Calculations on Si0.5Ge0.5(100)-(2×1), with one H on each dimer atom, after adsorbing 3.3 O per nm² (1.23 nm² cell) with r2SCAN+rVV10 (remark: a rebuilt layer, which a real surface needn't reach; from a provisional projection; one random arrangement of the alloy) yield an average ICOHP of intact back bonds to Ge and Si before modification, for surface Si that bonds to 1 added O of -5.42 eV and an avg. ICOHP of intact Si–Ge/Si–Si back bonds, after modification, surface Si with 1 added O of -5.61 eV.
With transition-state theory on ωB97M-V//PBE0-D3(BJ), we obtain for the gas-phase reaction In(NEtMe)3 → InH(NEtMe)2 + MeN=CHMe (remark: not checked against measurements) a log10 of the high-pressure-limit unimolecular rate constant k∞ in s⁻¹ at 200 °C of -2.6, a log10 of the high-pressure-limit unimolecular rate constant k∞ in s⁻¹ at 300 °C of 0.1 and a log10 of the high-pressure-limit unimolecular rate constant k∞ in s⁻¹ at 400 °C of 2.1.
With r2SCAN+rVV10, we obtain for P42/nmc-phase ZrO2 whose cation sites are 6.25% Lu and whose O sites are 1.56% vacant, the vacancies compensating the dopant (polar-phase (111) in-plane lattice, ε∥ = +2%, this phase in its lowest-energy epitaxial orientation, single quasirandom Zr30Lu2O63 supercell) (remark: not checked against measurements; the tetragonal cell is distorted, and is tetragonal only on average) an ε∞ (mean) of 4.98.
Calculations on an O atom (bonded to 3 In; 3.14 Å from the defect) at an O vacancy (charge +2; the missing O was bonded to 2 In, 1 Ga and 1 Zn; nearest metals Ga at 2.1 Å, In at 2.2 Å, In at 2.7 Å, Zn at 2.9 Å and Ga at 3.1 Å) in InGaZnO4 in a low-density amorphous state at 4.75 g/cm³ with LAK on r2SCAN geometries (remark: such values missed their lab check; a learned potential made the glass; includes a lasting rearrangement of the glass) yield a ¹⁷O quadrupole coupling constant (C_Q) of 5.11 MHz.
With r2SCAN+rVV10, we obtain for the etch step (*O)2SiF2 + CF2(g) → (*O)SiF2-CF2-*O (CF2 inserting into the Si-O back bond) on hydroxylated (0001) surface of α-quartz SiO2 with 9.7 geminal Si-OH groups per nm² (1.44 nm² slab model) (remark: this method missed its lab check on barriers; a higher saddle may lie on the way) a forward barrier from the adsorbed state of 1.09 eV, a saddle-point energy relative to the separated-reactant asymptote of 0.58 eV and a backward activation energy Ea,b of 1.00 eV.
With PBE0-D3(BJ)//ωB97X-D3(BJ), we obtain for an intermediate of the gas-phase ligand exchange CuCl + AlH(CH3)2 → CuH + Al(CH3)2Cl (singlet, with both the old and the new bonds) (remark: not checked against measurements) an enthalpy minus the summed enthalpies of the isolated reactants, all at 298 K of -188.6 kJ/mol.
With PBEsol, we obtain for wurtzite-type AlN with zinc substituted on 8.33% and tantalum on 4.17% of the cation sites (no applied stress, one SQS realization with cell contents Al42Zn4Ta2N48) (remark: the same calculation in r2SCAN+rVV10 missed its lab check) an ε∞ (E ⊥ c) of 4.91 and an electronic dielectric constant along [0001] of 5.15.
With ωB97X-D3(BJ), we obtain for gaseous Sc(OOH)Cl2 an electric dipole moment of 2.75 D.
Calculations on bare β-Mo2N(001) with r2SCAN+rVV10 (remark: the surface is metastable, as it has a lower form) yield an electron work function of 3.79 eV.
With rev-vdW-DF2//r2SCAN+rVV10, we obtain for an inhibitor layer of acetic acid (bound by AcOH + OH* → C2H3O2* + H2O) on OH-terminated amorphous Al2O3 (7.2 OH nm⁻²) (slab cell with a surface area of 1.11 nm²) (remark: r2SCAN+rVV10 missed its lab check on layers' densities and losses; one patch of a glass that a learned potential made; the slab has a lower form) a differential adsorption reaction energy per molecule, 0 → 0.9 molecules/nm² (negative = exothermic) of -0.65 eV, a differential adsorption reaction energy per molecule, 0.9 → 1.8 molecules/nm² (negative = exothermic) of -0.70 eV, a differential adsorption reaction energy per molecule, 1.8 → 2.7 molecules/nm² (negative = exothermic) of -0.81 eV, a differential adsorption reaction energy per molecule, 2.7 → 3.6 molecules/nm² (negative = exothermic) of -0.17 eV and a differential adsorption reaction energy per molecule, 3.6 → 4.5 molecules/nm² (negative = exothermic) of 0.51 eV.
Calculations on the aqueous cleavage of the Ge-S bond of Ge(OH)3-SGeH3 (a cluster model of sulfur-passivated germanium) by HF (3 further explicit waters, etchant at 1 mol/L, associative path) with LC-ωPBE-D3(BJ)/SMD//B3LYP-D4 (remark: this method missed its lab check) yield a free energy of the pre-reaction complex with respect to the isolated reactants at 25 °C of 29.3 kJ/mol, a relative Gibbs energy of TS1 (Ge-F formation, 25 °C, separated reactants taken as zero) of 71.7 kJ/mol, a ΔG(INT) vs. separated reactants (adduct, 25 °C) of 16.1 kJ/mol, a ΔG(separated reactants → TS2) for Ge–S bond cleavage with 2 transfers of H at 25 °C of 79.7 kJ/mol and a G(product complex) − G(separated reactants) at 25 °C of 33.9 kJ/mol.
Calculations on aqueous In-As scission with HF as the etching species (In(OH)2(H2O)-AsH2 cluster for InAs) (+3 explicit H₂O, c(etchant) = 1 mol/L, metal first coordinates the entering group, alternative to the most favorable path found) with PBE0-D3(BJ)/SMD//B3LYP-D4 (remark: this method missed its lab check; the metal has fewer neighbors than in many solids, so may react far more easily than its film; the metal may hold too few waters; ωB97M-V's barriers on metals are below measured ones) yield a maximum Gibbs energy rise from the reactants or any minimum to a later transition state at 25 °C of 93.2 kJ/mol.
Calculations on the Σ9 (114)[1-10] symmetric tilt grain boundary in rock-salt TiN with r2SCAN + Landauer transport (remark: this method missed its lab check on pure metals' clean boundaries; may not be converged) yield an AR of 2.10 fΩ m², a R̄ of 71.6 % and a Landauer conductance divided by cross-sectional area of 0.3404 ×10¹⁵ S/m².
Calculations on one Pt atom on free-standing monolayer 1H-MoSe2 with a vacancy of one Mo and three of its Se neighbours (cut from the upper face) (where it lands from above) with r2SCAN+rVV10 (remark: this method missed its lab check) yield a height above the mid-plane of the sheet of -0.41 Å.
Calculations on Ru on Mo's site at the coherent twin boundary on (112) in cubic molybdenum (Im-3m, #229) with r2SCAN yield a Q_Bader(Ru), site nearest the fault plane of -0.84 e, a dNN(Ru), site closest to fault plane of 2.728 Å, a net atomic charge of Ru from Bader analysis, far from the fault of -0.86 e, a shortest bond length of Ru in the bulk-like region away from the fault of 2.741 Å and a relaxation volume Ω_rel in the bulk-like region distant from the fault of -1.8 Å³.
With a mean-field microkinetic model on rev-vdW-DF2 (worse than guessing on published processes), we obtain for thermal ALD of Ru on Ru(0001) from Ru(acac)3, then CH3CH2OH (doses: 10 Pa for 2 s then 100 Pa for 10 s, with 5 s purges, acac: acetylacetonate) (remark: this model missed its lab check; the model has no sink for the precursor's carbon, so any that stays limits growth; no growth of Ru, with solid C favoured; that may be false, as this functional puts deposition too far uphill) a net number of Ru atoms deposited per unit area per cycle at 200 °C of 0.00 atoms/nm², a net number of Ru atoms deposited per unit area per cycle at 300 °C of 0.00 atoms/nm² and a net number of Ru atoms deposited per unit area per cycle at 400 °C of 0.00 atoms/nm².
Calculations on orthorhombic PtLa (Cmcm, #63) (orientation-averaged, single crystal, diffuse surface scattering (p = 0)) with r2SCAN + a Boltzmann size-effect model (remark: not checked against measurements; its bulk resistivity comes from a calculation that missed its lab check) yield a thin-film resistivity at 295 K and 5 nm thickness of 31.3 uOhm cm, a thin-film resistivity at 295 K and 10 nm thickness of 25.3 uOhm cm, a thin-film resistivity at 295 K and 20 nm thickness of 22.2 uOhm cm and a thin-film resistivity at 295 K and 50 nm thickness of 20.5 uOhm cm.
With r2SCAN, we obtain for N-vacancy defect near the interface between Al2O3 and GaN(0001) (0.9 Å into the GaN from interface 2, the N face, (000-1), of GaN against Al2O3, at a site bonded to 1 Al + 3 Ga, Fermi level at the VBM of GaN, against N2 molecules) (remark: one site in one model; not checked against measurements) an E^f (q = +2) of 0.73 eV, an E^f (q = +1) of 0.92 eV, an E^f (q = 0) of 3.67 eV and an E^f (q = -1) of 6.88 eV.
With r2SCAN ΔSCF, we obtain for a Ga atom (neighbours O at 1.82, 1.83 and 1.85 Å; H at 1.68 Å; nearest metal Zn at 2.91 Å; 1.68 Å from the defect) at an O vacancy holding one H (charge +1; as H on metal; the missing O was bonded to 1 Ga and 2 Zn; nearest metals Ga at 1.7 Å, Zn at 1.9 Å, Zn at 2.9 Å, Ga at 3.4 Å and Zn at 3.4 Å) in amorphous In-Ga-Zn-O (In:Ga:Zn = 1:1:4) (remark: not checked against measurements; a learned potential made the glass; without the cell's charged background, about 0.2 eV higher per unit of positive charge) a core-electron binding energy shift ΔCEBE of Ga 2p from the Ga mean in the defect-free film of 0.59 eV.
With r2SCAN ΔSCF on r2SCAN+rVV10 geometries, we obtain for an F atom (in F2Si; bonded to Si; one of 2 alike) of reacted SiF2 (inserted into a surface Si-Si bond) on Si(100)-(2×1), with one H on each dimer atom (coverage 0.85 per nm²) (remark: its lab check passed, but had no case like this; other products may be lower) an EB(F 1s) (adsorbate-free surface E_vac = 0, calibrated to one experimental line) of 690.79 eV.
With LC-ωPBE-D3(BJ)/SMD//B3LYP-D4, we obtain for the aqueous cleavage of the Si-H bond of SiH(SiH3)2-H (a cluster model of silicon) by OH⁻ (6 further explicit waters, etchant at 1 mol/L, associative path) (remark: this method missed its lab check) a free energy of the pre-reaction complex with respect to the isolated reactants at 25 °C of 24.1 kJ/mol, a relative Gibbs energy of TS1 (Si-O formation, 25 °C, separated reactants taken as zero) of 53.1 kJ/mol, a ΔG(INT) vs. separated reactants (adduct, 25 °C) of 42.8 kJ/mol, a Gibbs free energy of TS2 (Si–H bond cleavage with H transfer) relative to the separated reactants at 25 °C of 68.9 kJ/mol and a G(product complex) − G(separated reactants) at 25 °C of -50.5 kJ/mol.
Calculations on the Σ27 (115)[1-10] symmetric tilt grain boundary in fcc Al with RPBE (remark: the same calculation in r2SCAN missed its lab check) yield an excess energy of the grain boundary per unit area of 0.413 J m-2.
With harmonic transition-state theory on optB88-vdW//rev-vdW-DF2, we obtain for the splitting of adsorbed CH into C and H adatoms on Al/Co-terminated CoAl(110) (remark: the same calculation in rev-vdW-DF2 missed its lab check on barriers) a log10 of the forward rate constant in s⁻¹ at 200 °C of 3.8, a log10 of the forward rate constant in s⁻¹ at 300 °C of 5.4 and a log10 of the forward rate constant in s⁻¹ at 400 °C of 6.6.
With r2SCAN on HSE06 geometries, we obtain for a vacancy of O in hexagonal La2O3 (P-3m1) (charge -2, spin 1, on the O site with 4 La at a mean 2.39 Å, about C3v symmetry, nucleus: O with 4 La at 2.31 to 2.44 Å, 2.42 Å from the atom with the most spin, mean of 3 alike) (remark: in a test radical the isotropic part was over 25% off the all-electron value) a ¹⁷O Fermi contact term of -3.46 MHz and an electron–nuclear dipolar coupling constant T for ¹⁷O (A∥ = A_iso + 2T) of -1.63 MHz.